{"formula": "pristine TiN(100)", "case": "reaction Hf(MeCp)2Me2 → Hf(MeCp)2Me* + Me* (Hf(MeCp)2Me2 = dimethylbis(methylcyclopentadienyl)hafnium), supercell area 1.78 nm², p_gas = 10 Pa", "xc": "transition-state theory on rev-vdW-DF2//r2SCAN+rVV10", "remark": "this method missed its lab check on sticking probabilities; from a constrained structure, not a true saddle; its electronic state is in doubt; with estimated vibrations", "decadic logarithm of the rate coefficient in s⁻¹ for reaction out of the adsorbed state at 250 °C": 0.4}